{"formula": "amorphous In-Ga-Zn oxide (In:Ga:Zn = 4:1:1)", "case": "Zn atom (bonded to 4 O; 2.43 Å from the defect) at interstitial H (charge +1; as a hydroxyl; nearest metals Zn at 2.4 Å, In at 2.5 Å, In at 2.6 Å, In at 2.7 Å and In at 2.7 Å)", "xc": "DFT-r2SCAN", "remark": "such values missed their lab check; a learned potential made the glass", "QCC C_Q for Zn-67 [MHz]": -17.5, "quadrupolar asymmetry parameter η_Q": 0.62}
{"formula": "reaction CH3NC* + O* → CH2NC* + OH* on the Ru(0001) surface", "xc": "r²SCAN+rVV10//rev-vdW-DF2", "remark": "the same calculation in rev-vdW-DF2 missed its lab check", "barrier height from the separately adsorbed reactants [eV]": 1.40}